Computed values

r2SCAN+rVV10 predicts that C9H15NO8 (P21) has a ΔE_f of -0.58 eV per atom.

r2SCAN meta-GGA gives NaNpW2O8 (I-4) a ΔE_f of -2.67 eV per atom.

r2SCAN+rVV10 predicts that K4HgSb2 (R-3m) has a ΔE_f of -0.54 eV per atom.

r2SCAN+rVV10 predicts that Sr4BiNTe (I4mm) has a ΔE_f of -1.34 eV per atom.

r2SCAN meta-GGA gives Ca2Rh3 (Immm) a ΔE_f of -0.37 eV per atom.

r2SCAN meta-GGA predicts that Ca2MgAl2 (Immm) has a ΔE_f of -0.19 eV per atom.

r2SCAN meta-GGA gives La2Pd2Cu3 (C2/m) a ΔE_f of -0.46 eV per atom.

r2SCAN meta-GGA gives ZrFeAs (I4/mmm) a ΔE_f of -0.81 eV per atom.

r2SCAN meta-GGA predicts that LaSc2Ga (P4/mmm) has a ΔE_f of -0.30 eV per atom.

r2SCAN meta-GGA predicts that LaGa2Al2 (I4/mmm) has a ΔE_f of -0.55 eV per atom.

r2SCAN meta-GGA gives Ba4LaTiNb3O15 (P3m1) a ΔE_f of -3.29 eV per atom.

r2SCAN meta-GGA gives Mn2FeSi (F-43m) a ΔE_f of -0.22 eV per atom.

r2SCAN meta-GGA gives LuCo3 (R-3m) a ΔE_f of -0.16 eV per atom.

r2SCAN meta-GGA predicts that SrYNi2As2 (P-3m1) has a ΔE_f of -1.04 eV per atom.

r2SCAN meta-GGA predicts that La2Ag6In (P-3m1) has a ΔE_f of -0.26 eV per atom.

r2SCAN meta-GGA predicts that Ti3FePt12 (P4/mmm) has a ΔE_f of -0.78 eV per atom.

r2SCAN meta-GGA gives La6Al2O (Fm-3m) a ΔE_f of -0.81 eV per atom.

r2SCAN+rVV10 predicts that Sn6As5 (C2/m) has a ΔE_f of 0.00 eV per atom.

r2SCAN meta-GGA predicts that Ca4MgIn5 (P4/mmm) has a ΔE_f of -0.49 eV per atom.

r2SCAN+U gives MnFeO4 (P2/c) a ΔE_f of -1.50 eV per atom.

r2SCAN meta-GGA predicts that La2Ni4Sn3Ge (P-4m2) has a ΔE_f of -0.58 eV per atom.

r2SCAN meta-GGA gives LaCe2Cu4Si4 (Immm) a ΔE_f of -0.64 eV per atom.

r2SCAN meta-GGA predicts that CaZn3O4 (Amm2) has a ΔE_f of -1.94 eV per atom.

r2SCAN meta-GGA predicts that Fr2Na3H5 (C2/m) has a ΔE_f of -0.21 eV per atom.

r2SCAN meta-GGA gives TiNb2Mo (Immm) a ΔE_f of -0.06 eV per atom.

r2SCAN+rVV10 gives CsEu2Cl6 (P-31m) a ΔE_f of -2.59 eV per atom.

r2SCAN meta-GGA predicts that EuDyPd2In4 (Amm2) has a ΔE_f of -0.73 eV per atom.

r2SCAN+rVV10 predicts that Na4CeY3Se8 (R-3m) has a ΔE_f of -1.98 eV per atom.

r2SCAN+U gives CaMoF5 (P2_1/c) a ΔE_f of -3.38 eV per atom.

r2SCAN meta-GGA gives ThFeH6 (R-3m) a ΔE_f of -0.42 eV per atom.

r2SCAN+rVV10 predicts that La4GaTe3 (P2/c) has a ΔE_f of -1.57 eV per atom.

r2SCAN meta-GGA predicts that Sc4IrPt2 (R-3m) has a ΔE_f of -1.16 eV per atom.